Compound & Symmetry & System & Functional & Remark & Result \\
\hline
monoclinic HfO2 & P21/c & F on O's site next to Nb on Hf's site, charge 0, spin 1, on the O site with 3 Hf at a mean 2.08 Å, about C1 symmetry, nucleus: Nb with 6 O at 2.09 to 2.27 Å and 1 F at 2.22 Å, part of the defect and with the most spin & HSE06 & transition-metal guests' couplings missed their lab check; much of the isotropic part may be the PAW potential's error; the PAW potential put a test molecule's isotropic part far off; the orbital term is left out, and may be large & ⁹³Nb principal hyperfine coupling constant of smallest magnitude -226 MHz; ⁹³Nb principal hyperfine coupling constant of intermediate magnitude -278 MHz; largest-magnitude principal value of the ⁹³Nb hyperfine tensor -331 MHz; A$_{iso}$,core(⁹³Nb) -44.8 MHz \\
low-quartz SiO$_2$(0001), bare, siloxane-terminated & - & Al atom (bonded to 2 C and Cl, and to O of the surface) of intact adsorbed AlMe2Cl, coverage 0.70 × 10¹⁴ cm⁻² & r2SCAN+rVV10 & - & min. Al-C bond distance 1.94 Å; distance from Al to its farthest bonded C neighbor 1.95 Å; length of the Al–Cl bond 2.14 Å; adsorbate–surface Al–O bond length 2.25 Å; height z (z = 0 at the top heavy atom of the adsorbate-free surface) 2.3 Å \\